First-principles data

Ce$_2$Ru$_2$Al$_2$C [C2/m], [100] axis strained uniaxially by -1% / r2SCAN / calculated band gap 0.00 eV
NiAgBi4 [P4/mmm], on the lattice of NiAgIn4 / MN15-L / density of states within about 0.2 eV of the Fermi level 0.296 states/eV per atom
Li$_2$TlNbO$_4$ [I$\bar{4}$2m] / r2SCAN / formation energy -2.26 eV per atom
Zr$_2$TiWSi$_4$ [Pm], (001) plane strained biaxially by +2.25% / PET-OMat-S (machine-learned potential) / volume 16.5 Å³ per atom
NbVRu$_3$Si$_2$ [R3m], (0001) plane strained biaxially by +3% / r2SCAN (remark: doubtful) / energy relative to the unstrained cell 33.21 meV/atom
HfTiAg$_{10}$ [I4/mmm], [001] axis strained uniaxially by -0.5% / HSE06 / volume 17.9 Å³ per atom
Sc$_6$Ru$_4$FeCo [P4/mmm], [100] axis strained uniaxially by +2% / optB88-vdW / density of states within about 0.4 eV of the Fermi level 0.852 states/eV per atom / spin polarisation near the Fermi level -22.71 % / largest spin moment on one atom 1.542 μB
Ta2ReS4Se2 [P3m1] / rVV10 / density of states within about 0.2 eV of the Fermi level 0.745 states/eV per atom / spin polarisation near the Fermi level 15.21 % / largest spin moment on one atom 0.417 μB
Fe$_3$SiO [Cmcm] / HSE06 / formation energy -0.46 eV per atom
Mg$_7$CdSi$_4$ [P$\bar{4}$3m], under +2.25% shear between [110] and [001] / r2SCAN / mean distance to the nearest neighbour 2.716 Å / shortest distance from Si to its first shell of neighbours 2.696 Å / longest distance from Si to its first shell of neighbours 2.793 Å
Al5NP2As2 [R3m] / LDA (remark: doubtful: the gap is so narrow that the bands may be crossed or inverted) / calculated smallest direct gap 0.037 eV
SnB$_2$TiO$_6$ [R$\bar{3}$] / OFR2 / calculated band gap 2.02 eV
Ta$_4$Co$_3$Ir$_3$Al$_6$ [C2] / optB88-vdW (remark: doubtful: it includes the strain energy of another functional's geometry) / energy relative to the Fmm2 order with 75% unlike pairs -0.480 meV/atom
Ba$_2$ZrO$_2$Se$_2$ [I4/mmm] / PBEsol / hole mass (harmonic mean over directions) 0.389 m_e / shear modulus (Hill average) 42.63 GPa / Young's modulus (Hill average) 107.0 GPa / elastic constant C11 163.4 GPa / elastic constant C12 86.84 GPa
ScOCl [Pmmn] / HSE06+D3(BJ) / calculated smallest direct gap 5.997 eV / hole mass (harmonic mean over directions) 0.887 m_e
Mn2HfMoO8 [Cmmm] / PBEsol / magnetic moment 0.44 μB per atom
BaWSe$_3$ [Pm$\bar{3}$m] / r2SCAN+SOC / density of states within about 0.2 eV of the Fermi level 0.521 states/eV per atom
Rb2HgSe2 [C2/m] / PBEsol / volume 38.1 Å³ per atom
MgInFeCl$_6$ [P312] / vdW-DF2 / magnetic moment 0.45 μB per atom
Hf$_2$IrRhPd$_2$Ga$_2$ [P$\bar{4}$m2] / HSE06 (remark: doubtful: it includes the strain energy of another functional's geometry) / formation energy -0.95 eV per atom
AuAl8 [I4/mmm], +1.5% biaxial strain in the (100) plane / r2SCAN / calculated band gap 0.00 eV
CaMgGa$_2$Al [I$\bar{4}$m2] / optB88-vdW / calculated band gap 0.00 eV
Fr2TeCl6 [Fm-3m], +2.4% biaxial strain in the (110) plane / MGGAC / calculated smallest direct gap 3.501 eV
ZnInAsSe [R3m] / PBEsol / lowest optical phonon at the zone centre (negative if imaginary) 44.37 cm⁻¹ / onset of strong absorption (10 per μm) 1.875 eV / reflectance at 589 nm 36.01 % / refractive index at 589 nm 3.860 / extinction coefficient at 589 nm 0.713 / refractive index at 193 nm 1.453
Cu$_2$CdGeTe$_4$ [I$\bar{4}$], -4.5% (001) biaxial strain, out-of-plane dimension fixed / HSE06 / calculated band gap 0.49 eV
FePt$_3$Pd$_3$ [Cm] / HSE06 / calculated band gap 0.00 eV
AgCu$_5$P [P4/mmm] / LDA / volume 12.5 Å³ per atom
Hf2Zr2TiO10 [R3m] / MACE-MPA-0 (machine-learned potential) / formation energy -3.42 eV per atom
Sn$_2$PtS$_3$Se$_3$ [P3m1], uniaxial strain ∥ [1$\bar{1}$00]: +1%, transverse dimensions constant / TPSSh / calculated band gap 0.85 eV
Mg$_2$SiO$_4$ [P$\bar{3}$m1], [1$\bar{1}$00] axis strained uniaxially by -0.75% / r2SCAN / mean transverse strain 0.195 %
B2 RuAl, under +4.5% shear between [001] and [110] / PBEsol+DMFT / largest lasting moment of a d shell in the paramagnet 0.141 μB / largest instantaneous moment of a d shell 1.406 μB / mass enhancement of the quasiparticles 1.208
ZrFe$_6$Ge$_4$Si$_2$ [P6/mmm] / PBEsol (remark: doubtful) / volume 12.8 Å³ per atom